formula & symmetry & case & functional & remark & result \\
\hline
Ge$_7$Sn$_5$ & #143 & tin-site gallium (next to 1 Ge and 3 Sn), 1 in 15 & DFT-r2SCAN & - & density of states within about 0.4 eV of the Fermi energy 0.122 states/eV per atom \\
V2AlC MAX phase & P63/mmc & Cu substituting for Al, 12.5% Cu & DFT-HSE06 & - & density of states within about 0.4 eV of the Fermi energy 0.423 states/eV per atom \\
Al$_3$HfNi$_4$ & #166 & - & AM05 & - & density of states within about 0.4 eV of the Fermi energy 0.527 states/eV per atom \\
CdCs$_2$F$_6$Li & #225 & - & DFT-PBEsol & doubtful & density of states within about 0.4 eV of the Fermi energy 0.959 states/eV per atom \\
AlV$_3$ & #65 & neutral aluminum vacancy defect, 36-atom cell & DFT-HSE06 & - & density of states within about 0.4 eV of the Fermi energy 0.814 states/eV per atom \\
Mo$_5$TaW & #107 & neutral molybdenum-on-tantalum antisite defect, 35-atom cell & DFT-PBEsol & - & density of states within about 0.4 eV of the Fermi energy 0.522 states/eV per atom \\
Fe$_4$Ni$_3$ & #2 & neutral nickel vacancy defect (site 2 of 3), 28-atom cell & DFT-HSE06 & doubtful: the cells may be in different spin or electronic states, so their differences needn't come from the stated change & density of states within about 0.4 eV of the Fermi energy 0.340 states/eV per atom; spin polarisation near the Fermi level -39.60 %; total magnetic moment per cell 56.32 Bohr magnetons; largest local spin magnetic moment μ$_{spin}$ 3.268 Bohr magnetons \\
ZrPdSb & Pnma & neutral Zr-on-Pd antisite, 24-atom cell & optB88-vdW & - & density of states within about 0.4 eV of the Fermi energy 0.585 states/eV per atom \\
ZnIn2 & Fm-3m & - & r2SCAN+SOC & doubtful & density of states within about 0.4 eV of the Fermi energy 0.295 states/eV per atom \\
Y2ZnAl & Amm2 & Sn substituting for Zn, 1 in 6 & HSE12s & - & density of states within about 0.4 eV of the Fermi energy 0.752 states/eV per atom \\
Ag$_4$Al$_3$ & #1 & neutral interstitial boron, 28-atom cell & DFT (LDA) & - & density of states within about 0.4 eV of the Fermi energy 0.287 states/eV per atom \\
CuGe & #194 & neutral copper vacancy defect, 32-atom cell & DFT-HSE06 & - & density of states within about 0.4 eV of the Fermi energy 0.274 states/eV per atom \\
C$_2$InSnY$_4$ & #187 & neutral yttrium-on-indium antisite defect, 32-atom cell & DFT-r2SCAN & - & density of states within about 0.4 eV of the Fermi energy 0.416 states/eV per atom \\
A15 trivanadium silicide & - & silicon-site palladium, 1 in 8 & optPBE-vdW & - & density of states within about 0.4 eV of the Fermi energy 1.188 states/eV per atom \\
FeIr4Al3 & P4/mmm & neutral Fe-on-Al antisite (site 3 of 3), 32-atom cell & DFT-r2SCAN & - & density of states within about 0.4 eV of the Fermi energy 0.528 states/eV per atom; spin polarisation near the Fermi level -50.37 %; total magnetic moment per cell 22.93 Bohr magnetons; largest local spin magnetic moment μ$_{spin}$ 3.450 Bohr magnetons \\
NiAl2 & I4/mmm & - & DFT-r2SCAN & - & density of states within about 0.4 eV of the Fermi energy 0.370 states/eV per atom \\